First-principles data

At the r2SCAN level, indium tin oxide (In₂SnO₅) (space group No. 63) shows an elastic constant C11 of 231 GPa, an elastic constant C12 of 123 GPa, an elastic constant C13 of 120 GPa, an elastic constant C22 of 267 GPa, an elastic constant C23 of 98.9 GPa and an elastic constant C33 of 267 GPa.
At the r2SCAN level, strontium copper oxide (SrCu₂O₃) (space group No. 65) shows a shear modulus μ of 52.3 GPa, a Young's modulus of 135 GPa, a lateral contraction ratio ν of 0.29, a mass density of 5.51 g/cm^3, a modulus of hydrostatic compression of 89.6 GPa and a universal elastic anisotropy index of 3.3.
According to r2SCAN, calcium copper germanide (CaCuGe₃) (space group No. 10) has an average Bader volume of Ca of 13.8 Å3, an average Bader volume of Cu of 15.6 Å3 and an average Bader volume of Ge of 22.2 Å3.
At the r2SCAN level, scandium tantalum oxide (Sc₃TaO₇) (space group No. 63) shows a Sc 3d PDOS per atom integrated over occupied states of 1.1, a normalized first moment of the occupied Sc 3d projected density of states about the VBM of -2.72 eV, a Ta 5d PDOS per atom integrated over occupied states of 2.3, a normalized first moment of the occupied Ta 5d projected density of states about the VBM of -4.48 eV, an O 2p PDOS per atom integrated over occupied states of 5.0 and a normalized first moment of the occupied O 2p projected density of states about the VBM of -2.48 eV.
At the r²SCAN+rVV10 level, C₁₀H₁₀Cl₂ (space group No. 4) shows an elastic constant C44 of 3.4 GPa, an elastic constant C55 of 5.6 GPa, an elastic constant C66 of 5.7 GPa, an elastic constant C15 of 1.1 GPa, an elastic constant C25 of 1.6 GPa and an elastic constant C35 of -3.7 GPa.
According to r2SCAN, Ba₃Pt₈Ga intermetallic (space group No. 160) has a lightness (L*) of 77, a CIE 1976 a* coordinate of 1, a CIELAB b* (+ yellow, − blue) of 2 and a CIELAB chroma C* of 2.
At the r²SCAN+rVV10 level, La2Zn2I (space group R-3m) shows a magnitude of CQ(Zn) of 19.0 MHz, a highest Zn NQR frequency of 5.69 MHz, a Vzz(I) of 0.94 ×10²¹ V/m², an iodine electric field gradient (EFG) asymmetry parameter of 0.00, a magnitude of CQ(I) of 15.6 MHz and a highest I NQR frequency of 4.69 MHz.
At the r2SCAN level, potassium zinc germanide (K₁₄ZnGe₁₆) (space group No. 31) shows an average Bader volume of K of 24.8 Å3, an average Bader volume of Zn of 19.6 Å3 and an average Bader volume of Ge of 39.5 Å3.